DFT results

| Crystal | Space group | System | measured | Functional | Result |
|---|---|---|---|---|---|
| Ga3In3As5Sb | Cm | - | - | GFN1-xTB (tight binding) | lowest optical phonon at the zone centre (negative if imaginary) -29.13 cm⁻¹ |
| WC-type NbN | - | ε_[0001] = -1%, uniaxial | - | MACE-MPA-0 (machine-learned potential) | lowest optical phonon at the zone centre (negative if imaginary) 533.2 cm⁻¹ |
| AlGaSb2 | R3m | - | - | PET-OMAD-S+D3(BJ) (machine-learned potential) | lowest optical phonon at the zone centre (negative if imaginary) 42.53 cm⁻¹ |
| ZrPbO3 | P4mm | - | ZrPbO3 (Pbam): electronic permittivity 4.8, refractive index 2.16 (at 589 nm, least principal value) | PBEsol | lowest optical phonon at the zone centre (negative if imaginary) -57.04 cm⁻¹; mean electronic relative permittivity 6.200; long-wavelength refractive index (mean over directions) 2.490; birefringence (extraordinary less ordinary index) -0.073 |
| TiNbGa2 | Pmmm | -1.5% biaxial strain in the (001) plane | - | LDA | lowest optical phonon at the zone centre (negative if imaginary) 102.8 cm⁻¹ |
| Ca2TiRuO6 | P4/mmm | - | - | MACE-MPA-0 (machine-learned potential) | lowest optical phonon at the zone centre (negative if imaginary) -193.7 cm⁻¹ |
| Mo4Ag | I4/mmm | - | - | SevenNet-l3i5 (machine-learned potential) | lowest optical phonon at the zone centre (negative if imaginary) 89.33 cm⁻¹ |
| FeB-type TiSi | Pnma | +1% uniaxial strain along [001] | - | r2SCAN | lowest optical phonon at the zone centre (negative if imaginary) 170.8 cm⁻¹ |